Calculated properties

1. SiH₃(NiPr₂) on clean Cu(111), coverage 1.14 × 10¹⁴ cm⁻², molecular state: rev-vdW-DF2 (remark: at best metastable, as a reacted form is lower in r2SCAN+rVV10) shortest bond length between an Si atom of the adsorbate and an Cu atom of the surface 2.40 Å